1. Ba4C2N4Br2ICl [P1]: evGW0+BSE Eb^exc of the direct-exciton ground state 0.997 eV, index of refraction n at a wavelength of 589 nm accounting for electron-hole attraction 1.919
2. Cs3TeO4F [P-43m, no. 215]: G0W0+BSE Eb^exc of the direct-exciton ground state 2.857 eV, photon energy of the first optically allowed exciton resonance 4.762 eV, index of refraction n at a wavelength of 589 nm accounting for electron-hole attraction 1.575
3. AlB2PAs2 (100) [Imm2, no. 44], 3.5 Å film: G0W0+BSE Eb^exc of the direct-exciton ground state 0.773 eV, photon energy of the first optically allowed exciton resonance 2.256 eV
4. In2ZrBr6 [R-3]: HSE06+BSE Eb^exc of the direct-exciton ground state 0.597 eV, photon energy of the first optically allowed exciton resonance 2.462 eV
5. MoO3-II [P21/m]: HSE06+BSE Eb^exc of the direct-exciton ground state 0.582 eV, index of refraction n at a wavelength of 589 nm accounting for electron-hole attraction 2.500 [experiment: MoO3 (Pnma): refractive index 2.3]
6. InGaSeTe [P6_3mc, no. 186], sheet, 1 layer: HSE06+BSE Eb^exc of the direct-exciton ground state 0.473 eV, photon energy of the first optically allowed exciton resonance 2.113 eV
7. BeZnSe2 (010) [Pmc2_1, no. 26], 6.6 Å film: HSE06+BSE Eb^exc of the direct-exciton ground state 0.711 eV, photon energy of the first optically allowed exciton resonance 2.802 eV
8. La3NbO7 [Cmcm, no. 63]: HSE06+BSE (remark: doubtful) Eb^exc of the direct-exciton ground state 0.709 eV, photon energy of the first optically allowed exciton resonance 4.104 eV, index of refraction n at a wavelength of 589 nm accounting for electron-hole attraction 2.249
9. α-anhydrous magnesium chloride [R-3m, no. 166], sheet, 1 layer: HSE06+BSE Eb^exc of the direct-exciton ground state 1.844 eV, photon energy of the first optically allowed exciton resonance 5.654 eV
10. sellaite (magnesium difluoride): HSE06+BSE Eb^exc of the direct-exciton ground state 1.774 eV, index of refraction n at a wavelength of 589 nm accounting for electron-hole attraction 1.435 [experiment: refractive index 1.35 (at 4000 nm)]
11. KTlCl4 [I4_1/a, no. 88]: HSE06+BSE Eb^exc of the direct-exciton ground state 1.389 eV, photon energy of the first optically allowed exciton resonance 2.352 eV
12. cadmium metaniobate [C2/m, no. 12]: HSE06+BSE Eb^exc of the direct-exciton ground state 0.501 eV, index of refraction n at a wavelength of 589 nm accounting for electron-hole attraction 2.239
13. KTl2F7 [Cmmm, no. 65]: HSE06+BSE Eb^exc of the direct-exciton ground state 0.963 eV, photon energy of the first optically allowed exciton resonance 2.977 eV, index of refraction n at a wavelength of 589 nm accounting for electron-hole attraction 1.748
14. CdBr2 [P63mc], sheet, 2 layers: G0W0+BSE Eb^exc of the direct-exciton ground state 0.822 eV, photon energy of the first optically allowed exciton resonance 4.944 eV
15. Mg3Hf2TiN6 [C2/m], (100) surface, 6.6 Å film: HSE06+BSE Eb^exc of the direct-exciton ground state 0.705 eV
16. NaLuSe2 (11-20) [R-3m, no. 166], 4.0 Å film: HSE06+BSE (remark: doubtful) Eb^exc of the direct-exciton ground state 1.639 eV, photon energy of the first optically allowed exciton resonance 2.347 eV
17. lead disulfide (010) [Pnnm, no. 58], 10.5 Å film: G0W0+BSE Eb^exc of the direct-exciton ground state 0.405 eV, photon energy of the first optically allowed exciton resonance 1.269 eV
18. Ba5Ta4O15 [P-3m1]: HSE06+BSE Eb^exc of the direct-exciton ground state 0.555 eV, index of refraction n at a wavelength of 589 nm accounting for electron-hole attraction 2.218
19. CBiO3 [R-3m], sheet, 1 layer: HSE06+BSE Eb^exc of the direct-exciton ground state 1.143 eV, photon energy of the first optically allowed exciton resonance 2.238 eV
20. KNa2YCl6 [R3, no. 146]: HSE06+BSE Eb^exc of the direct-exciton ground state 2.158 eV, photon energy of the first optically allowed exciton resonance 4.978 eV, index of refraction n at a wavelength of 589 nm accounting for electron-hole attraction 1.753
21. ZrSnO4 [I-4m2, no. 119]: HSE06+BSE Eb^exc of the direct-exciton ground state 0.562 eV, index of refraction n at a wavelength of 589 nm accounting for electron-hole attraction 2.026
22. magnesium diiodide [R-3m, no. 166], sheet, 2 layers: HSE06+BSE (remark: doubtful: differences from other cells or methods may come from unequal k-meshes, smearings or other settings) Eb^exc of the direct-exciton ground state 0.806 eV, photon energy of the first optically allowed exciton resonance 4.155 eV
23. KLi7O4 [P-43m, no. 215]: HSE06+BSE Eb^exc of the direct-exciton ground state 1.117 eV, photon energy of the first optically allowed exciton resonance 4.701 eV, index of refraction n at a wavelength of 589 nm accounting for electron-hole attraction 1.822
24. carborundum [R3m, no. 160], sheet, 2 layers: HSE06+BSE Eb^exc of the direct-exciton ground state 0.647 eV, photon energy of the first optically allowed exciton resonance 2.311 eV
25. cadmium hexafluorozirconate (001) [Fm-3m, no. 225], 4.2 Å film: HSE06+BSE Eb^exc of the direct-exciton ground state 2.910 eV, photon energy of the first optically allowed exciton resonance 4.393 eV
26. WSTe [R3m, no. 160], sheet, 1 layer: G0W0+BSE Eb^exc of the direct-exciton ground state 0.479 eV, photon energy of the first optically allowed exciton resonance 2.032 eV
27. K2TlPO4 [I-42m]: HSE06+BSE Eb^exc of the direct-exciton ground state 1.052 eV, photon energy of the first optically allowed exciton resonance 3.780 eV, index of refraction n at a wavelength of 589 nm accounting for electron-hole attraction 1.978
28. InSiTe3 [C2/m, no. 12], sheet, 1 layer: HSE06+BSE Eb^exc of the direct-exciton ground state 0.409 eV, photon energy of the first optically allowed exciton resonance 1.120 eV
29. dibarium germanate (001) [I4/mmm, no. 139], 6.5 Å film: HSE06+BSE Eb^exc of the direct-exciton ground state 1.073 eV, photon energy of the first optically allowed exciton resonance 2.149 eV
30. Hf3SnO8 [P2, no. 3]: HSE06+BSE Eb^exc of the direct-exciton ground state 0.650 eV, photon energy of the first optically allowed exciton resonance 4.965 eV, index of refraction n at a wavelength of 589 nm accounting for electron-hole attraction 2.091
31. Sc2CrH6 (111) [Fm-3m, no. 225], 3.7 Å film: HSE06+BSE Eb^exc of the direct-exciton ground state 0.797 eV, photon energy of the first optically allowed exciton resonance 0.813 eV
32. SiGe (001) [P4_122, no. 91], 4.2 Å film, hydrogen-capped: HSE06+BSE Eb^exc of the direct-exciton ground state 0.862 eV, photon energy of the first optically allowed exciton resonance 2.495 eV